Simulation summary

r²SCAN gives PdAg4Au [C2/m, #12] an average Bader volume per Pd atom of 17.0 Å3, an average Bader volume per Ag atom of 16.2 Å3 and an average Bader volume per Au atom of 19.4 Å3.

r²SCAN gives SrPd3P2 [C2/m] a bare conduction-electron plasma energy E_p of 3.23 eV, a minimum unscreened plasma energy over polarizations of 2.82 eV, a first (lowest) plasmon energy of 15.24 eV, a plasmonic quality factor −ε_1/ε_2 at 633 nm of 0.52, a solar absorptivity of the opaque material of 43 % and a visible transmittance T_vis at a film thickness of 10 nm of 46 %.

r²SCAN+rVV10 predicts that BaCuAs [P63/mmc] has a N_5d(E_F) of Ba in states/(eV·Ba atom) of 0.11, a N_3d(E_F) of Cu in states/(eV·Cu atom) of 0.019, a N_4s(E_F) of As in states/(eV·As atom) of 0.00 and a N_4p(E_F) of As in states/(eV·As atom) of 0.050.

r²SCAN+U predicts that CaCoSnO4 [Imma, #74] has a hole effective mass along a of 1.3 mₑ and a hole effective mass along [010] of 32 mₑ.

r²SCAN predicts that ordered In0.5Al0.5 [P2_1/m, #11] has a plasma energy of 10.16 eV, an rms band velocity at the Fermi level of 14.5 ×10⁵ m/s, a ρλ of 7.25 ×10⁻¹⁶ Ω m², a lowest free-carrier plasma energy of 9.73 eV, a maximum plasma frequency of 10.91 eV and an electrical resistivity times electron mean free path (ρ·λ) for transport along the best axis of 6.25 ×10⁻¹⁶ Ω m².

r²SCAN+U gives Cs2ThPu3O12 [R-3, #148] an average Bader volume per Cs atom of 42.3 Å3, an average Bader volume per Th atom of 18.4 Å3, an average Bader volume per Pu atom of 14.2 Å3 and an average Bader volume per O atom of 17.4 Å3.

r²SCAN+rVV10 predicts that Sr4BiNTe [Cmcm] has a volume of 31.4 Å^3/atom.

r²SCAN+rVV10 gives Rb4AgAuP2 [C2/m, #12] an n-type DOS effective mass of 0.42 mₑ, an effective conduction band density of states (300 K) of 6.8e+18 per cm³, an E_CB2 − E_CB1 of 0.54 eV, a hole effective mass of 2.6 mₑ, a valence-band density-of-states effective mass of 2.3 mₑ and a valence-band effective DOS at 300 K of 8.7e+19 per cm³.

r²SCAN+U predicts that AgCuF5 [P-1, #2] has an E_above_hull of 1 meV atom⁻¹ and a calculated density of 4.66 g/cm3.

r²SCAN+rVV10 shifted to the HSE06 gap gives Rb3Tl3CaCl8 [R-3m, #166] a direct absorption edge (α = 1 μm⁻¹) of 5.07 eV, a calculated absorption onset relative to the band gap of 0.27 eV, a direct absorption edge (α = 10 μm⁻¹) of 5.39 eV, a linear absorption coefficient (direct transitions, 589 nm) of 0.00 per μm and a theoretical maximum power conversion efficiency of a 0.5 μm thick solar cell from direct absorption of 0.0 %.

r²SCAN gives ScZrPd2 [P4/mmm, #123] an imaginary dielectric function ε_2 (interband only) at 3 eV of 5.1 and an imaginary dielectric function ε_2 (interband only) at 5 eV of 13.

r²SCAN+rVV10 predicts that Rb2HgI2Cl2 [P21/m] has an occupation n_3p per Cl atom of 5.7 and a chlorine 3p band centre (filled states only, valence band top at zero) of -1.46 eV.

r²SCAN+rVV10 gives Cs6HBr5 [C2/m, #12] an energy separation ΔE to the next valence band of 1.64 eV.

HSE predicts that SrCa8Bi6 [R-3, #148] has a calculated E_g (direct) of 1.21 eV, a bandgap calculated with spin–orbit coupling (SOC) of 0.91 eV and a calculated minimum direct band gap with spin-orbit coupling of 0.91 eV.

r²SCAN predicts that CeFe3B2 [Cmmm] has an average Bader volume per Ce atom of 17.3 Å3, an average Bader volume per Fe atom of 11.0 Å3 and an average Bader volume per B atom of 9.4 Å3.

r²SCAN gives MgAg2ZnGa [P3m1, #156] a spectral reflectance R(λ) at 450 nm of 70 %, a spectral reflectance R(λ) at 550 nm of 60 %, a spectral reflectance R(λ) at 633 nm of 57 % and a spectral reflectance R(λ) at 650 nm of 56 %.